Calculated properties

crystal; symmetry; theory; result
La5In4Ga; P4/mmm; r²SCAN; "number of 5p electrons per indium atom in filled states 1.9; indium 5p band centre (filled states only, Fermi level at zero) -1.44 eV; number of 4s electrons per gallium atom in filled states 1.3; gallium 4s band centre (filled states only, Fermi level at zero) -5.95 eV; number of 4p electrons per gallium atom in filled states 1.9; gallium 4p band centre (filled states only, Fermi level at zero) -1.50 eV"
Na2Co2F7; C2/m; HSE; calculated Eg (direct) 2.14 eV
V6Mo3Cr; P21/m; r²SCAN; "magnetisation μ0M 0.035 T; spin polarization P at the Fermi energy -1 %"
HfPd₃; R3̄m; r²SCAN; total DOS at the Fermi energy calculated with SOC 0.27 per eV per atom